Calculated properties

GaAlP2 [P-4m2]; DFT-PBEsol (remark: without LO-TO splitting); highest phonon wavenumber at q = 0 (without LO–TO splitting): 434 cm^-1